Simulation summary

substitutional W on an Zn site near the amorphous Al2O3/amorphous InGaZn4O7 interface, 0.0 Å into the a-Al2O3 from interface 1 by HISS (remark: one site in one model; the same calculation in HSE06 missed its lab check) -> (+4/+3) charge transition level above the a-InGaZn4O7 VBM 2.06 eV, (+3/+2) charge transition level above the a-InGaZn4O7 VBM 2.88 eV
substitutional N on an O site near the amorphous HfO2/amorphous InGaZn4O7 interface, layer: amorphous InGaZn4O7, distance from interface 2: 1.9 Å, bonded atoms: 1 Ga + 1 In + 2 Zn by HISS (remark: one site in one model; a metastable level in HSE06; a nearby site is lower; a lower state of another sort isn't counted; includes a wider rearrangement of the stack; not converged with the cell's size; the same calculation in HSE06 missed its lab check) -> (+4/+3) charge transition level above the a-InGaZn4O7 VBM 2.39 eV